DFT results

## zinc-blende carborundum, at 15 GPa
PBEsol on HSE06 bands+SOC results
electron mobility at 300 K (mean over directions): 2223 cm²/(V s)
hole mobility at 300 K (mean over directions): 150.3 cm²/(V s)
measured: SiC (β (cubic), F-43m) at ambient pressure: hole mobility = 50 cm²/(V s); SiC (β, F-43m) at ambient pressure: electron mobility = 0.1 m²/(V s), or 1000 cm²/(V s) (300 K, intrinsic)

## MgO (magnesium monoxide), +3% shear strain between [110] and [001]
PBEsol on HSE06 bands+SOC results
electron mobility at 300 K (mean over directions): 294.8 cm²/(V s)
measured: unstrained MgO (rocksalt, Fm-3m): electron mobility = 10 cm²/(V s) (300 K, Hall mobility)

## cubic boron monoarsenide, +3% uniaxial strain along [111]
PBEsol on HSE06 bands+SOC results
electron mobility at 300 K (mean over directions): 777.7 cm²/(V s)
electron mobility at 300 K (along the stress): 960.4 cm²/(V s)
electron mobility at 300 K (across the stress, on average): 686.4 cm²/(V s)
hole mobility at 300 K (mean over directions): 3877 cm²/(V s)
hole mobility at 300 K (along the stress): 1490 cm²/(V s)
hole mobility at 300 K (across the stress, on average): 5070 cm²/(V s)

## GaP (gallium monophosphide), +1.6% biaxial strain in the (001) plane
PBEsol on HSE06 bands+SOC results
electron mobility at 300 K (mean over directions): 472.2 cm²/(V s)
electron mobility at 300 K (in the strained plane, on average): 629.3 cm²/(V s)
electron mobility at 300 K (normal to the strained plane): 158.0 cm²/(V s)
hole mobility at 300 K (mean over directions): 510.8 cm²/(V s)
hole mobility at 300 K (in the strained plane, on average): 420.8 cm²/(V s)
hole mobility at 300 K (normal to the strained plane): 690.7 cm²/(V s)
measured: GaP (zincblende, F-43m): electron mobility = 160 cm²/(V s) (300 K, donor density about 1e17 cm-3); unstrained GaP (sphalerite, F-43m): hole mobility = 150 cm²/(V s) (293 K)